DFT results

1. Rb2FeCrSe4 (Fddd): r²SCAN+rVV10 b-axis electron effective mass 1.6 mₑ, conduction-band effective mass along a 1.6 mₑ
2. ordered AlSeBr0.5Cl0.5 (Cm): r²SCAN+rVV10 b-axis electron effective mass 0.16 mₑ, effective electron mass at 2° to the c direction 1.3 mₑ, electron effective mass at 2° from the normal to the bc plane 45 mₑ